HSE06-D3(BJ)//r2SCAN+rVV10 run on amorphous Al₂O₃ with 7.2 OH/nm², reaction O-H* + RuCpEt(CO)2 → O-Ru(C5H5)(CO)2* + C2H6 (RuCpEt(CO)2 = dicarbonyl(cyclopentadienyl)(ethyl)ruthenium), surface cell area 1.11 nm² (remark: not checked against measurements; one patch of a glass that a learned potential made; the slab has a lower form) finished: ΔEr for forming the adsorbed products from the non-interacting reactants = -1.07 eV, E(separated products) − E(separated reactants) = -0.84 eV, product desorption energy = 0.23 eV